Formula & Space group & Case & Functional & Remark & Result \\
\hline
orthorhombic ZrCr$_{2}$B$_{4}$ & Immm & - & r2SCAN meta-GGA & - & average volume per atom 9 Å³ per atom \\
monoclinic Ge$_{4}$SiC$_{5}$ & Cm & +1% uniaxial deformation along [010] & DFT (PBEsol) & - & average volume per atom 12 Å³ per atom \\
orthorhombic YInRu$_{2}$O$_{7}$ & Imma & - & r2SCAN meta-GGA & not the ground state & average volume per atom 12 Å³ per atom \\
ZnCoSe2 & P-4m2 & - & TASK & - & largest local magnetic moment (spin contribution) 2.374 μ_B \\
trigonal AgCu$_{5}$ & P-3m1 & - & RPA@PBEsol & doubtful: it includes the strain energy of another functional's geometry & formation enthalpy 0.1 eV atom⁻¹ \\
orthorhombic Ga$_{2}$BN$_{3}$ & Imm2 & under an applied pressure of 10 GPa & GAM & - & theoretical minimum vertical band gap 2.984 eV \\
Ca2MgCu4Ga3 & P-4m2 & - & PET-OMat-S (machine-learned potential) & - & formation enthalpy -0.3 eV atom⁻¹ \\
rhombohedral Ca$_{2}$AuO$_{2}$I & R-3m & - & HSE06 hybrid DFT & - & theoretical minimum vertical band gap 3.982 eV \\
trigonal HfZrTaSe$_{6}$ & P3m1 & (0001)-plane biaxial strain: +1% & r2SCAN+D3(BJ) & - & average volume per atom 25 Å³ per atom \\
orthorhombic MnRh$_{2}$WO$_{8}$ & Cmmm & (100)-plane biaxial strain: -3.6% & revTPSS & - & net magnetization 0.3 Bohr magnetons per atom \\
La2Pt3In3 & Amm2 & - & r2SCAN meta-GGA & - & crystallographic density D$_{x}$ 10.73 g/cm3; average nearest-neighbour interatomic distance 2.897 angstrom; lattice parameter a 4.616 angstrom; unit-cell edge length b 6.264 angstrom; lattice constant c 12.93 angstrom; average distance from the In site to its first coordination shell 3.006 angstrom \\
tetragonal Co$_{4}$Pt$_{5}$Cd & P4/mmm & lattice parameters set to Co$_{4}$Pt$_{5}$Zn values & DFT-LDA & - & theoretical electronic band gap 0.0 eV \\